## the reaction SiH3F* → SiH2F* + H* on Si-terminated ZrSi2(021) (axes c < a < b)
harmonic transition-state theory on r2SCAN+rVV10//rev-vdW-DF2 results
remark: the same calculation in rev-vdW-DF2 missed its lab check on barriers; the barrier may be too low, as DFT didn't follow the whole path
log10 of the rate constant of the forward reaction in s⁻¹ at 200 °C: 10.3
log10 of the rate constant of the forward reaction in s⁻¹ at 300 °C: 10.7
log10 of the rate constant of the forward reaction in s⁻¹ at 400 °C: 11.0
log₁₀(k_−1/s⁻¹), reverse step, per site with θ = 1 for each reacting adsorbate, T = 300 °C: -0.5
reactive sticking coefficient at 300 °C (log10): -0.9

## gaseous CFClI, name: chlorofluoroiodomethyl radical
binary-encounter-Bethe (BEB) theory on G0W0 levels//ωB97X-D3(BJ) results
remark: not checked against measurements
electron energy at the ionization cross section maximum: 70 eV

## boron diffusion along the CSL heterointerface of Cu(111) and N-terminated TaN(0001) in the WC structure, 4:3 lattice match, 30° rotation, strains of -0.6% and -0.6% in TaN
DFT (r2SCAN) results
remark: this method missed its lab check; an idealized interface
activation energy for migration of interstitial B along [-101]: 1.14 eV
activation energy for migration of interstitial B along [1-21]: 1.14 eV

## θ-CuAl2 with Zr substituted on Cu sites at the (112)[1-10] symmetric tilt grain boundary, solute on the Cu site 1.7 Å away from the interface plane, boundary area of 0.83 nm² per solute atom
DFT (r2SCAN) results
remark: not checked against measurements
E_seg relative to a substitutional site in bulk CuAl2 (negative if bound): -1.38 eV

## bare a-Al2O3 surface, surface Al atom (bonded to 3 O, and to C of the adsorbate; 0.3 Å below the adsorbate-free surface's top heavy atom) beside intact adsorbed CO, adsorbed at a surface density of 0.90 × 10¹⁴ per cm²
r2SCAN on r2SCAN+rVV10 geometries results
remark: one small patch, and a learned potential made the glass
Bader effective charge of aluminum in the ground state: 2.46 e
final-state Bader charge of Al, including the core-hole charge: 2.90 e

## homogeneous gas-phase protolytic reaction between Al(CH3O)2(CH3) and CH3OH producing Al(CH3O)3 and CH4
ωB97X-D3(BJ) results
reacting Al-C bond length in reactant 1: 1.94 Å
Al–C Mayer bond order in the first reactant (reacting bond): 1.12
q_Hirshfeld(Al) in the first reactant: 0.66 e
second reactant's reacting H–O bond length: 0.96 Å
H–O Mayer bond order in the second reactant (reacting bond): 0.98

## rutile SnO2, In–F defect pair (In(Sn)–F(O)), charge +1, spin 1/2, about Cs symmetry, nucleus: F with 2 Sn at 2.16 to 2.17 Å and 1 In at 2.32 Å, part of the defect, 3.33 Å from the atom with the most spin
DD-PBE0 on HSE06 geometries results
Fermi contact hyperfine constant for ¹⁹F: -3.54 MHz
¹⁹F dipolar hyperfine coupling T (A∥ = A_iso + 2T): 1.15 MHz
spin density integrated over the atom's Voronoi cell: -0.001 electrons

## wet-etch step in which aqueous HF2⁻ breaks the Si-O bond of the SiO2 cluster model Si(OSiH3)F2-OSiH3, no added explicit water, 1 mol L⁻¹ etchant, associative reaction path
LC-ωPBE-D3(BJ)/SMD//B3LYP-D4 results
remark: this method missed its lab check; with so few waters the separated reactants lie too high, so the etchant seems too reactive
TS3 free energy vs. free reactants (Si-O bond rupture, 25 °C): 4.6 kJ/mol
ΔG(separated reactants → product complex) at 25 °C: -16.9 kJ/mol